First-principles data

## Cu2Gd2O2TeSe [No. 99]
DFT-r2SCAN results
electron density of states mass: 0.24 m_e
effective density of conduction states at 300 K: 2.9e+18 per cm³
distance to the next conduction band of its spin: 0.26 eV
distance to the conduction bottom of the other spin: 0.21 eV
hole mass: 0.61 m_e
hole density of states mass: 2.3 m_e

## C11H14ClN3O2S [No. 2]
r2SCAN+rVV10 results
electron density of states mass: 10 m_e
effective density of conduction states at 300 K: 8.2e+20 per cm³
distance to the next conduction band: 0.10 eV
hole mass: 4.6 m_e
hole density of states mass: 4.4 m_e
effective density of valence states at 300 K: 2.3e+20 per cm³

## MnCo3Li4O8 [No. 2]
r2SCAN+U results
electron density of states mass: 3.1 m_e
effective density of conduction states at 300 K: 1.3e+20 per cm³
distance to the next conduction band of its spin: 0.15 eV
hole mass: 2.9 m_e
hole density of states mass: 5.3 m_e
effective density of valence states at 300 K: 3.1e+20 per cm³

## LiNaTeCl6 [No. 163]
r2SCAN+rVV10 results
electron density of states mass: 13 m_e
effective density of conduction states at 300 K: 1.1e+21 per cm³
distance to the next conduction band: 0.00 eV
hole mass: 10 m_e
hole density of states mass: 20 m_e
effective density of valence states at 300 K: 2.2e+21 per cm³

## CaNpP2O8 [No. 5]
DFT-r2SCAN results
electron density of states mass: 16 m_e
effective density of conduction states at 300 K: 1.7e+21 per cm³
distance to the next conduction band of its spin: 0.15 eV
distance to the conduction bottom of the other spin: 0.89 eV
hole mass: 15 m_e
hole density of states mass: 12 m_e

## C13H10BrClN2PdS [No. 2]
r2SCAN+rVV10 results
electron density of states mass: 11 m_e
effective density of conduction states at 300 K: 8.7e+20 per cm³
distance to the next conduction band: 0.11 eV
hole mass: 5.9 m_e
hole density of states mass: 7.0 m_e
effective density of valence states at 300 K: 4.7e+20 per cm³

## InAgF4 [No. 15]
DFT-r2SCAN results
electron density of states mass: 0.47 m_e
effective density of conduction states at 300 K: 8e+18 per cm³
distance to the next conduction band: 4.15 eV
hole mass: 16 m_e
hole density of states mass: 22 m_e
effective density of valence states at 300 K: 2.5e+21 per cm³

## CuC3H6S3I [No. 2]
r2SCAN+rVV10 results
electron density of states mass: 6.3 m_e
effective density of conduction states at 300 K: 4e+20 per cm³
distance to the next conduction band: 0.01 eV
hole mass: 2.8 m_e
hole density of states mass: 4.1 m_e
effective density of valence states at 300 K: 2.1e+20 per cm³

## KHCl2 [No. 140]
r2SCAN+rVV10 results
electron density of states mass: 0.43 m_e
effective density of conduction states at 300 K: 7e+18 per cm³
distance to the next conduction band: 1.19 eV
hole mass: 1.6 m_e
hole density of states mass: 8.1 m_e
effective density of valence states at 300 K: 5.8e+20 per cm³

## Sn3Zn3Cu6Se4S8 [No. 8]
DFT-r2SCAN results
electron density of states mass: 0.082 m_e
effective density of conduction states at 300 K: 5.8e+17 per cm³
distance to the next conduction band: 0.84 eV
hole mass: 0.65 m_e
hole density of states mass: 1.1 m_e
effective density of valence states at 300 K: 2.9e+19 per cm³

## C16H6Cl2N4 [No. 14]
r2SCAN+rVV10 results
electron density of states mass: 3.6 m_e
effective density of conduction states at 300 K: 1.7e+20 per cm³
distance to the next conduction band: 0.00 eV
hole mass: 3.8 m_e
hole density of states mass: 5.3 m_e
effective density of valence states at 300 K: 3e+20 per cm³

## GdNa2KI6 [No. 5]
r2SCAN+rVV10 results
electron density of states mass: 27 m_e
effective density of conduction states at 300 K: 3.6e+21 per cm³
distance to the next conduction band of its spin: 0.03 eV
distance to the conduction bottom of the other spin: 0.84 eV
hole mass: 2.0 m_e
hole density of states mass: 2.0 m_e

## TiUF6 [No. 71]
r2SCAN+U results
electron density of states mass: 3.7 m_e
effective density of conduction states at 300 K: 1.8e+20 per cm³
distance to the next conduction band of its spin: 0.00 eV
distance to the conduction bottom of the other spin: 0.83 eV
hole mass: 25 m_e
hole density of states mass: 13 m_e

## MoSrKCl6 [No. 163]
r2SCAN+U+rVV10 results
electron density of states mass: 14 m_e
effective density of conduction states at 300 K: 1.3e+21 per cm³
distance to the next conduction band of its spin: 0.00 eV
distance to the conduction bottom of the other spin: 0.40 eV
hole mass: 5.9 m_e
hole density of states mass: 8.7 m_e

## IrCuRb2Cl6 [No. 164]
r2SCAN+rVV10 results
electron density of states mass: 2.9 m_e
effective density of conduction states at 300 K: 1.2e+20 per cm³
distance to the next conduction band: 0.41 eV
hole mass: 20 m_e
hole density of states mass: 28 m_e
effective density of valence states at 300 K: 3.8e+21 per cm³

## AlGeF5 [No. 71]
DFT-r2SCAN results
electron density of states mass: 2.0 m_e
effective density of conduction states at 300 K: 7.2e+19 per cm³
distance to the next conduction band: 2.36 eV
hole mass: 3.3 m_e
hole density of states mass: 11 m_e
effective density of valence states at 300 K: 8.7e+20 per cm³

## ThHo3Rb3Te8 [No. 166]
r2SCAN+rVV10 results
electron density of states mass: 0.70 m_e
effective density of conduction states at 300 K: 1.5e+19 per cm³
distance to the next conduction band: 0.05 eV
hole mass: 0.65 m_e
hole density of states mass: 1.5 m_e
effective density of valence states at 300 K: 4.6e+19 per cm³

## Li2RbAs [No. 59]
r2SCAN+rVV10 results
electron density of states mass: 0.26 m_e
effective density of conduction states at 300 K: 3.4e+18 per cm³
distance to the next conduction band: 0.97 eV
hole mass: 0.58 m_e
hole density of states mass: 1.4 m_e
effective density of valence states at 300 K: 4.1e+19 per cm³

## KSr2NpBr8 [P2/m]
r2SCAN+rVV10 results
electron density of states mass: 17 m_e
effective density of conduction states at 300 K: 1.8e+21 per cm³
distance to the next conduction band of its spin: 0.10 eV
distance to the conduction bottom of the other spin: 0.79 eV
hole mass: 25 m_e
hole density of states mass: 7.2 m_e

## Po2Se [P63mc]
r2SCAN+rVV10 results
electron density of states mass: 0.30 m_e
effective density of conduction states at 300 K: 4.1e+18 per cm³
distance to the next conduction band: 0.46 eV
hole mass: 0.30 m_e
hole density of states mass: 1.4 m_e
effective density of valence states at 300 K: 4.1e+19 per cm³

## CoKAsO4 [No. 148]
r2SCAN+U results
electron density of states mass: 0.46 m_e
effective density of conduction states at 300 K: 7.9e+18 per cm³
distance to the next conduction band of its spin: 0.26 eV
hole mass: 12 m_e
hole density of states mass: 11 m_e
effective density of valence states at 300 K: 9.4e+20 per cm³

## PuCe2Sr3N6 [No. 12]
DFT-r2SCAN results
electron density of states mass: 7.9 m_e
effective density of conduction states at 300 K: 5.6e+20 per cm³
distance to the next conduction band of its spin: 0.01 eV
distance to the conduction bottom of the other spin: 0.13 eV
hole mass: 1.4 m_e
hole density of states mass: 1.1 m_e

## Na2Sr2USe6 [C2/m]
r2SCAN+rVV10 results
electron density of states mass: 32 m_e
effective density of conduction states at 300 K: 4.6e+21 per cm³
distance to the next conduction band: 0.26 eV
hole mass: 1.6 m_e
hole density of states mass: 3.3 m_e
effective density of valence states at 300 K: 1.5e+20 per cm³

## InBiS3 [No. 62]
r2SCAN+rVV10 results
electron density of states mass: 0.47 m_e
effective density of conduction states at 300 K: 8.2e+18 per cm³
distance to the next conduction band: 0.52 eV
hole mass: 1.4 m_e
hole density of states mass: 3.7 m_e
effective density of valence states at 300 K: 1.8e+20 per cm³

## AlCd2NaO4 [No. 121]
DFT-r2SCAN results
electron density of states mass: 0.29 m_e
effective density of conduction states at 300 K: 4e+18 per cm³
distance to the next conduction band: 4.94 eV
hole mass: 1.8 m_e
hole density of states mass: 2.9 m_e
effective density of valence states at 300 K: 1.3e+20 per cm³

## Cm2SnI2 [P-3m1]
r2SCAN+rVV10 results
electron density of states mass: 0.82 m_e
effective density of conduction states at 300 K: 1.8e+19 per cm³
distance to the next conduction band of its spin: 0.00 eV
hole mass: 1.2 m_e
hole density of states mass: 1.8 m_e
effective density of valence states at 300 K: 6.1e+19 per cm³

## InTlCs2F6 [No. 225]
DFT-r2SCAN results
electron density of states mass: 2.3 m_e
effective density of conduction states at 300 K: 8.8e+19 per cm³
distance to the next conduction band: 1.31 eV
hole mass: 1.3 m_e
hole density of states mass: 3.6 m_e
effective density of valence states at 300 K: 1.7e+20 per cm³

## Sr2ZnRhO5 [Cmc21]
DFT-r2SCAN results
electron density of states mass: 6.5 m_e
effective density of conduction states at 300 K: 4.1e+20 per cm³
distance to the next conduction band of its spin: 0.00 eV
distance to the conduction bottom of the other spin: 1.15 eV
hole mass: 3.2 m_e
hole density of states mass: 2.2 m_e

## Cd4TeSe3 [No. 160]
r2SCAN+rVV10 results
electron density of states mass: 0.091 m_e
effective density of conduction states at 300 K: 6.8e+17 per cm³
distance to the next conduction band: 1.29 eV
hole mass: 0.78 m_e
hole density of states mass: 1.9 m_e
effective density of valence states at 300 K: 6.6e+19 per cm³

## Ruddlesden–Popper Sr3Ti2O7 [I4/mmm]
DFT-r2SCAN results
electron density of states mass: 1.5 m_e
effective density of conduction states at 300 K: 4.7e+19 per cm³
distance to the next conduction band: 0.06 eV
hole mass: 2.3 m_e
hole density of states mass: 3.7 m_e
effective density of valence states at 300 K: 1.8e+20 per cm³